Computed values

oxidation by aqueous HO$_2$⁻ of the Ge–Ge bond in germanium modeled as a Ge(OH)$_2$F–GeH$_3$ cluster, 3 further explicit waters, etchant at 1 mol/L, multistep oxidation
functional: r²SCAN-D4/SMD//B3LYP-D4
remark: this method missed its lab check
reactant-complex free energy at 25 °C, referenced to the free reactants: -4.7 kJ/mol
first transition-state free energy referenced to the reactants at infinite separation (germanium–oxygen bond formation, 25 °C): 4.3 kJ/mol
ΔG(INT) vs. separated reactants (adduct, 25 °C): -26.9 kJ/mol
G(TS2) − G(separated reactants) at 25 °C (TS2: Ge–O formation, Ge–Ge and O–O cleavage): 3.8 kJ/mol
free energy of the product complex with respect to the isolated reactants at 25 °C: -396.4 kJ/mol

2H-WSe2 (P63/mmc), N on Se's site next to a vacancy of Se, 2H polytype, at the measured lattice, charge 0, C1 but nearly C3v symmetry, local vibrational mode: the 2nd highest of 3
functional: r²SCAN
mode frequency (harmonic): 699 cm-1
ν̃_harm (¹⁴N → ¹⁵N at the defect's N): 677 cm-1